Calculated properties

Task: estimate the r2SCAN+rVV10//rev-vdW-DF2 result for Si₂H₆* + F* → SiH₃SiH₂* + HF* on Si/Ti-terminated C54-type TiSi₂(131) (a < b < c setting) (remark: not checked against measurements; an adsorbate has partly split).
Answer: reaction energy E_rxn, non-interacting separate adsorbates 0.73 eV